Na3Cr3SnO8 [R-3m]
functional: DFT-HSE06
calculated band gap: 4.71 eV